formula & space group & system & method & remark & result \\
\hline
CdAg3KC6N6 & P312 & - & mBEEF & - & computed largest spacing between adjacent energy levels near the Fermi level 3.147 eV; computed HOMO-LUMO gap 3.147 eV \\
TiZrHf3N5 & R3m & neutral nitrogen vacancy (V_N) (site 2 of 5), calculated in a cell of 40 atoms & r2SCAN meta-GGA & - & density of states within about 0.4 eV of the Fermi energy 0.336 states/eV per atom \\
HfZrGe2 & Pmc21 & Pb substituting for Ge (next to 2 Ge, 4 Hf and 3 Zr), 1 in 16 & N12 & doubtful: it includes the strain energy of another functional's geometry & ΔE_sub 2.6 eV \\
Ge6SSe3Te2 & P1 & neutral tellurium vacancy (V_Te) (site 1 of 2), 36-atom cell, chemical potentials of the pure elements & r2SCAN meta-GGA & doubtful: it includes the strain energy of another functional's geometry & formation energy 1.7 eV \\